DFT results

Cs2CuF6 in I4/mmm by r²SCAN (remark: elastically unstable) → density 4.14 g/cm³